DFT results

* CF2 on alpha-Al2O3(1-102) bearing 4.1 singly coordinated OH and 4.1 bridging OH per nm², coverage 0.82 per nm², reacted: split into CF (on Al and O) and F (on Al), 1 C-F bond opened: RPBE-D3//r²SCAN+rVV10 (remark: not checked against measurements; other products may be lower) reactive adsorption energy from the gas (negative if exothermic) -3.48 eV
* Sn(NMe2)4 adsorbed on hydroxylated rutile SnO2(110), with 4.7 terminal OH and 4.7 bridging OH per nm², coverage 0.78 per nm², reacted: SnC8H25N4 (with H from the surface, on O): HSE06-D3//r²SCAN+rVV10 (remark: not checked against measurements; depends on the slab's thickness; other products may be lower) reactive adsorption energy from the gas (negative if exothermic) -1.85 eV
* GaEt3 adsorbed on bare Cu2O(111), coverage 0.81 per nm², reacted: split into GaC4H10 (on O) and CuC2H5O (with CuO from the surface, unbound), 1 Ga-C bond opened: rev-vdW-DF2//r²SCAN+rVV10 (remark: not checked against measurements; other products may be lower) reactive adsorption energy from the gas (negative if exothermic) -2.51 eV
* W(CO)6/freestanding 1L-MoS2 with V_S in the top S plane at a concentration of 1 per 16 sites of that plane, coverage 0.72 per nm², reacted: split into WC5O5 (unbound) and CO (on Mo), 1 W-C bond opened and 1 W-O bond formed: r²SCAN+rVV10 (remark: not checked against measurements; other products may be lower) reactive adsorption energy from the gas (negative if exothermic) -0.85 eV